compound & system & functional & remark & result \\
\hline
reaction NiCl* + H* → Ni* + HCl* on Ni/Si-terminated NiSi(010) (axes b < a < c) & - & RPBE//rev-vdW-DF2 & this method puts whole depositions too far uphill & reaction energy (each species adsorbed separately) 1.26 eV \\
Si0.5Ge0.5(100)-(2×1):H (one H per dimer atom) & etch step (*Si)GeH3 → *SiH + GeH2(g) (GeH2 leaving; once the site has reacted with 2 H2), Ge–H = 1.53/1.53/1.54 Å and Ge–Si = 2.40 Å at the reacting Ge before scission of its 1.53 and 2.40 Å bonds, 1.22 nm² supercell & rev-vdW-DF2//r2SCAN+rVV10 & r2SCAN+rVV10 missed its lab check on desorption; may include the relief of strain in an etched pit; one random arrangement of the alloy & reaction energy (to the separated products) 1.78 eV \\
reaction between adsorbed cyclopentadienyl and an adsorbed oxygen atom on iridium (100) giving cyclo[CCHCHCHCH] and OH (both adsorbed) & - & RPBE//rev-vdW-DF2 & not checked against measurements & reaction energy (each species adsorbed separately) 0.55 eV \\
decomposition of adsorbed CHCHCHCHCCHCH to adsorbed CHCHCCHCH and adsorbed C2H2 on the Rh(100) surface & - & RPBE//rev-vdW-DF2 & not checked against measurements & reaction energy (each species adsorbed separately) -0.38 eV \\
reaction AlH2(N(CH3)3)* → AlH(N(CH3)3)* + H* on Al-terminated D023-ZrAl3(110) & - & optB88-vdW//rev-vdW-DF2 & this method puts whole depositions too far uphill & reaction energy (each species adsorbed separately) 0.18 eV \\
the reaction CH3CHCH2N(CH3)CH3* → CH3N(CH3)CH2CHCH2* + H* on Al-terminated Ni2Al3(10-11) & - & optB88-vdW//rev-vdW-DF2 & not checked against measurements & reaction energy (each species adsorbed separately) -0.22 eV \\
amorphous Hf2Si2O5N2 & reaction Hf-O + HCl → Hf-Cl + H-O of one molecule with one Hf-O bond, at one 2.02 Å bond picked for a low transition state, with the attacked Hf bonded to 3 O and 2 N, and the leaving O to 1 Si and 1 Hf at an angle of 104° to the bond & PBE0-D3(BJ) on r2SCAN+rVV10 geometries & the same calculation in r2SCAN+rVV10 missed its lab check on reaction energies; a learned potential made the glass; the search is unsure in glasses with a metal; the attacked bond doesn't fully break & reaction energy (from the free gas and the empty glass, negative if favourable) 0.04 eV \\
Hf(NH)F3(ads) → Hf(NH)F2(ads) + F(ads) on HfN(100) with mixed Hf/N termination & - & optB88-vdW//rev-vdW-DF2 & this method puts whole depositions too far uphill & reaction energy (each species adsorbed separately) 0.67 eV \\